First-principles data

Q: What does DFT-HSE06 give for Hf on Si's site near the interface of monoclinic HfO2(001) on amorphous SiO2 (1.6 Å into the amorphous SiO2 from interface 2, at a site bonded to 4 O) (remark: one site in one model; one charge is only metastable; includes a wider rearrangement of the stack; not converged with the cell's size; this method missed its lab check; includes rebonding)?
A: The vertical -2→-1 transition level above the VBM of monoclinic HfO$_{2}$ is 4.81 eV, the lattice relaxation energy following the vertical -2 → -1 transition is 0.92 eV and the mass-weighted displacement ΔQ between charge states -1 and -2 is 5.5 amu^½ Å.